First-principles data

Q: What does hybrid DFT (HSE06) give for Bi on Hf's site in HfSiO4 [I41/amd] (charge 0, spin 1/2, about D2d symmetry, nucleus: Si with 4 O at 1.62 to 1.63 Å, 3.03 Å from the atom with the most spin, mean of 2 alike) (remark: the isotropic part lacks core polarization)?
A: The isotropic ²⁹Si hyperfine coupling a is 5.26 MHz and the axial ²⁹Si hyperfine coupling b (A∥ = a + 2b) is -0.54 MHz.

Q: What does PBEsol on HSE06 geometries give for Si on C's site next to interstitial F in 4H-SiC [P63mc] (4H polytype, charge 0, spin 1/2, on the hexagonal site of C, about Cs symmetry, nucleus: Si with 3 C at 1.87 to 1.88 Å and 1 Si at 2.18 Å, 2.18 Å from the atom with the most spin, mean of 2 alike) (remark: this charge is never the stable one; the isotropic part lacks core polarization)?
A: The isotropic ²⁹Si hyperfine coupling a is -4.13 MHz and the axial ²⁹Si hyperfine coupling b (A∥ = a + 2b) is -2.73 MHz.

Task: estimate the DD-PBE0 on HSE06 geometries result for Mn on Si's site in zinc-blende SiGe [F-43m] (an ordered alloy, charge +1, spin 1, about Td symmetry, nucleus: Si with 4 Ge at 2.40 Å, 6.8 Å from the atom with the most spin, mean of 12 alike) (remark: may be spin-contaminated; the isotropic part lacks core polarization).
Answer: isotropic ²⁹Si hyperfine coupling a -0.89 MHz and axial ²⁹Si hyperfine coupling b (A∥ = a + 2b) 0.17 MHz

Task: estimate the hybrid DFT (HSE06) result for substitutional technetium on the silicon site (Tc$_\text{Si}$) in beta-Si$_3$N$_4$ (charge +2, spin 1/2, about Cs symmetry, nucleus: Si with 4 N at 1.71 to 1.79 Å, 3.16 Å from the atom with the most spin) (remark: the isotropic part lacks core polarization).
Answer: isotropic ²⁹Si hyperfine coupling a -8.61 MHz and axial ²⁹Si hyperfine coupling b (A∥ = a + 2b) -1.64 MHz